monoclinic V2(OH)2C (No. 12) by r2SCAN+D4 -> density ρ 4.33 g cm⁻³
rhombohedral NaSnP (No. 160) by r2SCAN+rVV10 -> density ρ 3.77 g cm⁻³, energy above the convex hull of competing phases 13 meV atom⁻¹, cohesive energy 3.10 eV/atom
monoclinic Tm6Ta5C11 (No. 10) by r2SCAN -> density ρ 11.88 g cm⁻³, energy above the convex hull of competing phases 14 meV atom⁻¹, electronic density of states at the Fermi level N(EF) 0.18 per eV per atom
SrPtHg3Te (Cmcm) by r2SCAN -> density ρ 10.21 g cm⁻³, energy above the convex hull of competing phases 128 meV atom⁻¹, cohesive energy 2.51 eV/atom, electronic density of states at the Fermi level N(EF) 0.22 per eV per atom
KY4Ge5 (Cmcm) by r2SCAN -> density ρ 5.17 g cm⁻³, energy above the convex hull of competing phases 51 meV atom⁻¹, cohesive energy 4.46 eV/atom, electronic density of states at the Fermi level N(EF) 0.47 per eV per atom
corundum-type Mg4Nb2O9 by r2SCAN+rVV10 -> density ρ 4.43 g cm⁻³, energy above the convex hull of competing phases -14 meV atom⁻¹, cohesive energy 6.14 eV/atom
cubic Ni3BeB (No. 204) by r2SCAN -> density ρ 6.65 g cm⁻³, cohesive energy 4.86 eV/atom, electronic density of states at the Fermi level N(EF) 0.446 per eV per atom
rhombohedral Ba8La6H32Se (No. 148) by r2SCAN+rVV10 -> density ρ 4.54 g cm⁻³, energy above the convex hull of competing phases 7 meV atom⁻¹, cohesive energy 3.32 eV/atom
triclinic La7Se10 (No. 2) by r2SCAN -> density ρ 5.06 g cm⁻³, energy above the convex hull of competing phases 80 meV atom⁻¹, cohesive energy 5.36 eV/atom, electronic density of states at the Fermi level N(EF) 0.34 per eV per atom
orthorhombic YRu5Al7 (No. 44) by PBEsol -> density ρ 6.49 g cm⁻³, energy above the convex hull of competing phases 173 meV atom⁻¹, electronic density of states at the Fermi level N(EF) 0.80 per eV per atom
monoclinic MgV2O6 (magnesium metavanadate) (No. 15) by r2SCAN+U -> density ρ 3.04 g cm⁻³, energy above the convex hull of competing phases -11 meV atom⁻¹
tetragonal Cs3Mg2F7 (No. 139) by r2SCAN+rVV10 -> density ρ 4.87 g cm⁻³, energy above the convex hull of competing phases 17 meV atom⁻¹, cohesive energy 4.47 eV/atom
periclase (magnesium oxide) by r2SCAN+rVV10 -> density ρ 3.65 g cm⁻³, energy above the convex hull of competing phases -1591 meV atom⁻¹, cohesive energy 5.37 eV/atom; vs observed: density = 3.584 g/cm³ (periclase, single crystal, 298 K), cohesive energy = 1013 kJ/mol (sum over several changes of state)
trigonal FeCo7Cu2Te2 (No. 164) by r2SCAN -> density ρ 7.78 g cm⁻³, energy above the convex hull of competing phases 86 meV atom⁻¹, cohesive energy 4.17 eV/atom, electronic density of states at the Fermi level N(EF) 0.64 per eV per atom
monoclinic Lu2SiO5 (LSO) (No. 14) by r2SCAN -> density ρ 7.83 g cm⁻³, energy above the convex hull of competing phases 18 meV atom⁻¹, cohesive energy 7.04 eV/atom; vs observed: Lu2SiO5 (C2/c): density = 7.4 g/cm³ (Ce-activated scintillator)
orthorhombic Ag7Po6 (No. 25) by r2SCAN -> density ρ 9.15 g cm⁻³, cohesive energy 2.55 eV/atom, electronic density of states at the Fermi level N(EF) 0.27 per eV per atom